hexagonal Mo₃S₈W in #187, lattice parameters set to WMo₃Se₈ values by rev-vdW-DF2 → mean distance to the nearest neighbour 2.446 Å, mean distance from the S site to its 3 nearest neighbours 2.446 Å
orthorhombic AlGa₂P₃ in #36, +2.4% biaxial (100) strain at constant perpendicular cell length by PBEsol → mean distance to the nearest neighbour 2.386 Å, shortest distance from Ga to its first shell of neighbours 2.383 Å, longest distance from Ga to its first shell of neighbours 2.415 Å